Calculated properties

CaBi2O6 (P-31m) (ε_biax = +0.5% in the (0001) plane) was studied in PBEsol, where its softest optical mode frequency at q = 0 (negative if unstable) equals 72.07 cm^-1.
Within BLYP, Al3InAs4 (P-43m) is found to have a softest optical mode frequency at q = 0 (negative if unstable) of 76.69 cm^-1 and a refractive index difference ne − no of 0.000.
Cs2CdGeCl6 (Fm-3m) was studied in HSE06, where its softest optical mode frequency at q = 0 (negative if unstable) equals 38.53 cm^-1.
Zr3Cu2 (I4/mmm) was studied in EAM (force field), where its softest optical mode frequency at q = 0 (negative if unstable) equals 95.76 cm^-1.
Within MACE-MPA-0 (machine-learned potential), TaNbMo8 (Cmmm) ((001) biaxial strain, ε∥ = +2%, ε⊥ = 0) is found to have a softest optical mode frequency at q = 0 (negative if unstable) of 93.77 cm^-1.
CsCl-type KH (Pm-3m) (+2.4% biaxial strain in the (001) plane) was studied in LDA, where its softest optical mode frequency at q = 0 (negative if unstable) equals 433.8 cm^-1, its relative permittivity εr (electronic contribution, averaged over directions) equals 3.362, its long-wavelength index of refraction (isotropic average) equals 1.834 and its refractive index difference ne − no equals -0.009. In experiments on unstrained KH (Fm-3m), the refractive index is 1.453 (at 589 nm, 298 K).
Sn7C (Pm) (strained +1.8% in shear between [001] and [010]) was studied in PBEsol, where its softest optical mode frequency at q = 0 (negative if unstable) equals 18.07 cm^-1.
SnCdSeTe (P4mm) was studied in SevenNet-l3i5 (machine-learned potential), where its softest optical mode frequency at q = 0 (negative if unstable) equals 32.30 cm^-1.
Hg5SSeTe3 (R3m) (uniaxially strained by +2% along [0001]) was studied in PBEsol, where its softest optical mode frequency at q = 0 (negative if unstable) equals 15.46 cm^-1.
RhSn2 (Fm-3m) (-2% biaxial strain in the (001) plane) was studied in HISS, where its softest optical mode frequency at q = 0 (negative if unstable) equals 136.9 cm^-1.
CrAg3S4 (P-43m) was studied in PET-OMat-S (machine-learned potential), where its softest optical mode frequency at q = 0 (negative if unstable) equals 38.10 cm^-1.
VP4 (C2/c) was studied in PBEsol, where its softest optical mode frequency at q = 0 (negative if unstable) equals 151.6 cm^-1.
Be2AuGaSe4 (I-42m) was studied in PBEsol, where its softest optical mode frequency at q = 0 (negative if unstable) equals 42.43 cm^-1.
InGa3P4 (P3m1) (ε_biax = -1.2% in the (10-10) plane) was studied in PBEsol, where its softest optical mode frequency at q = 0 (negative if unstable) equals 48.23 cm^-1.
InHCl (I4/mmm) (at 2 GPa) was studied in PET-OMAD-S (machine-learned potential), where its softest optical mode frequency at q = 0 (negative if unstable) equals 35.90 cm^-1.
CdHgZnS3 (Imm2) was studied in PET-OMAD-S (machine-learned potential), where its softest optical mode frequency at q = 0 (negative if unstable) equals 31.33 cm^-1, its average lattice thermal conductivity at 300 K equals 2.259 W/(m K) and its mean κ_lat of the monoisotopic crystal at T = 300 K equals 2.306 W/(m K).
Rh5Zn (P4/mmm) was studied in r2SCAN, where its softest optical mode frequency at q = 0 (negative if unstable) equals 88.73 cm^-1.
Within PBEsol, Sc3As2S (Immm) (at 20 GPa) is found to have a softest optical mode frequency at q = 0 (negative if unstable) of 108.6 cm^-1.
Within r2SCAN, Sn2TaNbO7 (Cm) (uniaxially strained by +3% along [001]) is found to have a softest optical mode frequency at q = 0 (negative if unstable) of 61.21 cm^-1, a relative permittivity εr (electronic contribution, averaged over directions) of 5.581 and a long-wavelength index of refraction (isotropic average) of 2.362.
SrScCuTe3 (P21/m) was studied in PET-OMat-S (machine-learned potential), where its softest optical mode frequency at q = 0 (negative if unstable) equals 31.35 cm^-1, its average lattice thermal conductivity at 300 K equals 1.141 W/(m K) and its mean κ_lat of the monoisotopic crystal at T = 300 K equals 1.145 W/(m K).
Within HSEsol, Cd4Bi2O (I4/mmm) is found to have a softest optical mode frequency at q = 0 (negative if unstable) of -33.45 cm^-1.
Within PBEsol, Sr3Ca3CoCu2Al3 (Cm) (at 0.5 GPa) is found to have a softest optical mode frequency at q = 0 (negative if unstable) of 68.05 cm^-1.
HfO2 (Pca21) (-3% biaxial strain in the (001) plane) was studied in PBEsol, where its softest optical mode frequency at q = 0 (negative if unstable) equals 125.8 cm^-1, its average lattice thermal conductivity at 300 K equals 14.32 W/(m K) and its mean κ_lat of the monoisotopic crystal at T = 300 K equals 14.38 W/(m K). Measurements on unstrained HfO2 (monoclinic, P21/c) find a thermal conductivity of 1.14 W/(m K).
InGa2AlSb4 (Amm2) was studied in PBEsol, where its softest optical mode frequency at q = 0 (negative if unstable) equals 32.53 cm^-1, its average lattice thermal conductivity at 300 K equals 12.91 W/(m K) and its mean κ_lat of the monoisotopic crystal at T = 300 K equals 13.04 W/(m K).
Ga4SnSb2Te (I-42m) was studied in r2SCAN, where its softest optical mode frequency at q = 0 (negative if unstable) equals 54.91 cm^-1, its average lattice thermal conductivity at 300 K equals 13.55 W/(m K), its lattice thermal conductivity κ⊥ (normal to c) at 300 K equals 13.93 W/(m K) and its mean κ_lat of the monoisotopic crystal at T = 300 K equals 13.84 W/(m K).
Within rVV10, Ti3Sn2S5Se5 (P3m1) (at 2 GPa) is found to have a softest optical mode frequency at q = 0 (negative if unstable) of 18.05 cm^-1.
TiPt4Al (Cmmm) (ε_biax = +3% in the (001) plane) was studied in PBEsol, where its softest optical mode frequency at q = 0 (negative if unstable) equals 49.85 cm^-1.
Within PBEsol, Rb2GaF5 (P4/mmm) is found to have a softest optical mode frequency at q = 0 (negative if unstable) of 59.40 cm^-1, a relative permittivity εr (electronic contribution, averaged over directions) of 2.018, a long-wavelength index of refraction (isotropic average) of 1.420 and a refractive index difference ne − no of 0.034.
Within HSE06+D3, GaBiCl6 (P312) is found to have a softest optical mode frequency at q = 0 (negative if unstable) of 23.59 cm^-1.
Within PET-OMat-S (machine-learned potential), B3AlP3As (Pmm2) is found to have a softest optical mode frequency at q = 0 (negative if unstable) of 120.8 cm^-1.
Sn2PbGeSe2Te2 (Pm) ((001) biaxial strain, ε∥ = +1.6%, ε⊥ = 0) was studied in r2SCAN+rVV10, where its softest optical mode frequency at q = 0 (negative if unstable) equals 23.42 cm^-1.
Nb2W2CN3 (Pm) was studied in SevenNet-l3i5 (machine-learned potential), where its softest optical mode frequency at q = 0 (negative if unstable) equals 104.0 cm^-1.